- FeAl5 (I4/mcm, #140): r²SCAN bulk elastic modulus 96 GPa
- Mn2FeCoP2 (Pmc2_1, #26): r²SCAN bulk elastic modulus 154 GPa
- Y2PbTe (R-3m, #166): r2SCAN+rVV10 bulk elastic modulus 58 GPa
- CaVO2 (R-3m, #166): r2SCAN+U bulk elastic modulus 148 GPa